DFT results

Sc2TaVAl2As2 (Pm), SL with (m, n) = (2, 2)
functional: GGA-PBEsol
DOS within ~0.4 eV of EF: 0.487 states/eV per atom

Nb2CN (P4/nmm)
functional: r²SCAN
DOS within ~0.4 eV of EF: 0.401 states/eV per atom